First-principles data

Task: estimate the DFT-PBEsol result for the (101) surface plane of VMo4GeSi2 in I4/mcm, #140 (6.5 Å thick film).
Answer: work function Φ 4.38 eV

Q: What does r2SCAN+rVV10 give for the (110) surface plane of MgNi2Ga in P4/mmm, #123 (8.3 Å thick film)?
A: The work function Φ is 4.33 eV.

Task: estimate the DFT-PBEsol result for the (010) surface of TaPd6Cu5 in Cmmm (5.9 Å film).
Answer: work function Φ 4.75 eV

Task: estimate the DFT-PBEsol result for the (110) surface plane of Ru2AuAl3 in P4/mmm, #123 (6.5 Å thick film).
Answer: work function Φ 4.84 eV

Q: What does r2SCAN+rVV10 give for the (001) surface plane of Ni5GeAs2 in Immm, #71 (5.6 Å thick film)?
A: The work function Φ is 5.18 eV.

Task: estimate the DFT-r2SCAN result for the (001) surface plane of ZrTiGe in I4/mmm, #139 (14.8 Å thick film).
Answer: work function Φ 3.18 eV

Task: estimate the DFT-r2SCAN result for the (101) surface plane of Pt3Ga in I4/mcm, #140 (11.2 Å thick film).
Answer: work function Φ 5.15 eV

Task: estimate the DFT-r2SCAN result for the (110) surface plane of Ti4NiZn in P4/mmm, #123 (8.4 Å thick film).
Answer: work function Φ 3.99 eV

Q: What does EV93 give for a neutral V_Te center (next to 4 Zr) in a sheet of zirconium tritelluride (ZrTe3) (periodic cell with 32 atoms) (remark: doubtful)?
A: The work function Φ is 4.39 eV.

Task: estimate the DFT-r2SCAN result for the (100) surface plane of TiTa2W8 in C2/m, #12 (15.6 Å thick film).
Answer: work function Φ 4.03 eV

Task: estimate the HISS result for a nanosheet of Zr2TaSnSe8 in Pm, #6 (1 monolayer).
Answer: work function Φ 5.53 eV

Task: estimate the HSE12 result for the (001) surface plane of ZrPtGa2 in Pnma, #62 (14.8 Å thick film).
Answer: work function Φ 4.12 eV

Q: What does DFT-PBEsol give for a slab cut parallel to the (100) plane of Ba2Ag (thickness of about 12 Å, with substitution of the outermost Ag by Cu)?
A: The work function Φ is 2.67 eV.

Q: What does DFT-r2SCAN give for the (100) surface plane of Ta4Al5 in I4/mmm, #139 (8.8 Å thick film)?
A: The work function Φ is 3.94 eV.

Q: What does DFT-HSE06 give for a slab cut parallel to the (110) plane of Sr4Mg3 (thickness of about 9 Å, with substitution of the outermost Mg by Ca) (remark: doubtful: this k-mesh is coarse for a metal)?
A: The work function Φ is 2.62 eV.

Q: What does DFT-r2SCAN give for the (100) surface plane of CaRhSb2 in P4/nmm, #129 (4.3 Å thick film)?
A: The work function Φ is 4.52 eV.

Task: estimate the DFT-r2SCAN result for the (010) surface of YIr2B2 in Fddd (6.9 Å film).
Answer: work function Φ 4.65 eV

Task: estimate the DFT-r2SCAN result for a slab cut parallel to the (001) plane of Ca2In2Bi3 (film thickness ca. 10 Å, {0001} surface in the underlying hexagonal setting, Cd substitution at the outermost In positions).
Answer: work function Φ 4.98 eV

Task: estimate the DFT-r2SCAN result for the (010) surface plane of Fe2Co2Al7 in C2/m, #12 (11.1 Å thick film) (remark: doubtful).
Answer: work function Φ 4.05 eV

Task: estimate the DFT-r2SCAN result for the (110) surface of YPdNiIn in F-43m (9.3 Å film).
Answer: work function Φ 3.37 eV

Task: estimate the SG4 result for the (100) surface plane of Ti5Pd in Cmmm, #65 (4.4 Å thick film).
Answer: work function Φ 3.96 eV

Task: estimate the DFT-HSE06 result for the (11-20) surface plane of Ti2CSb in R-3m, #166 (4.8 Å thick film).
Answer: work function Φ 4.11 eV

Task: estimate the DFT-r2SCAN result for the (110) surface plane of Pd8ZnIn2 in C2/m, #12 (11.7 Å thick film).
Answer: work function Φ 4.45 eV

Q: What does DFT-PBEsol give for a slab cut parallel to the (11-20) plane of Zr3O (thickness of about 11 Å, with substitution of the outermost Zr by Sn)?
A: The work function Φ is 4.55 eV.